Calculated properties

trigonal S4TiZr (#164) was studied in PBEsol on HSE06 bands + SOC, where its electron mobility (directional average, 300 K) equals 28.02 cm2/V·s, its μe,ab (300 K) equals 35.72 cm2/V·s, its electron mobility along the c axis at 300 K equals 12.62 cm2/V·s, its mean electron mobility in the plane of strain at 300 K equals 35.72 cm2/V·s, its out-of-plane electron mobility at 300 K under in-plane strain equals 12.62 cm2/V·s and its orientation-averaged mobility of holes at 300 K equals 41.57 cm2/V·s. Within HSE06, orthorhombic GaNb (#63) is found to have an aggregate shear-wave velocity VS of 3.009 km s⁻¹ and a ΘD (elastic) of 394.4 K. monoclinic SSeTl (#14) was studied in LDA (remark: doubtful), where its electron band mass equals 0.86 m₀. Within optB88-vdW+U, tetragonal In2Se4Zn (#111) is found to have a ΘD (elastic) of 210.7 K. monoclinic Ga2In3Sb5 (#8) was studied in r²SCAN, where its lattice parameter along the a axis equals 14.98 Å, its b-axis lattice constant equals 4.515 Å, its c equals 11.05 Å, its ρ equals 5.576 g/cm^3, its mean nearest-neighbour distance equals 2.710 Å and its cell angle beta (conventional cell) equals 119.5 degrees. monoclinic Pt2S6V (#12) was studied in PBEsol+DMFT, where its calculated bandgap energy equals 0.00 eV. tetragonal GeMn3 was studied in r2SCAN+rVV10 (remark: not the ground state), where its electronic DOS in a window of about ±0.2 eV centered on the Fermi energy equals 0.620 states/eV per atom, its mean Fermi velocity ⟨vF⟩ equals 3.957 10⁵ m/s, its spin polarisation in the vicinity of the Fermi level equals -32.21 % and its maximum site-projected spin moment equals 3.521 μB. As measured, it has an ordered moment of 1.9 μB (D0_22, for Mn, 298 K, composition Mn3.4Ge, site II). Within optB88-vdW, monoclinic Ca2GaLi3 (#8) (remark: doubtful: it includes the strain energy of another functional's geometry) is found to have a formation energy per atom of -0.17 eV/atom. Within r²SCAN, NaSbSe2 (R-3m) (-1.5% biaxial strain in the (11-20) plane) is found to have a minimum optical phonon frequency ω_min at the Γ point (imaginary modes negative) of 43.88 cm^-1. tetragonal Fe2La2O3S2 (#139) was studied in r2SCAN+rVV10, where its formation energy per atom equals -2.40 eV/atom. Ba3Ti2S7 (I4/mmm) (at 2 GPa) was studied in HISS (remark: doubtful), where its calculated direct gap Eg,dir equals 1.096 eV. tetragonal GaNb4Si (#97) was studied in r²SCAN, where its ρ equals 7.792 g/cm^3, its mean nearest-neighbour distance equals 2.641 Å, its lattice parameter along the a axis equals 6.231 Å, its c equals 5.154 Å and its avg. NN distance at the Nb site (15 neighbors) equals 3.056 Å. Within r²SCAN, tetragonal CGa2S (#122) (-3.6% biaxial strain in the (100) plane, other dimensions held) is found to have a low-frequency dielectric constant of 11.3. Within HSE06, triclinic Hg2MgO4Zn (#2) is found to have a ρ of 8.659 g/cm^3, a mean nearest-neighbour distance of 2.011 Å, a lattice parameter along the a axis of 3.166 Å, a b-axis lattice constant of 5.782 Å, a c of 6.414 Å and an avg. distance from Mg to its 6 NNs of 2.140 Å. Within PET-OMAD-S (machine-learned potential), orthorhombic AlN3Sc2 (#71) (remark: without LO-TO splitting) is found to have a highest optical phonon frequency at Γ of 630 cm^-1. orthorhombic CaO6SrZr2 (#44) was studied in r²SCAN, where its formation energy per atom equals -3.58 eV/atom.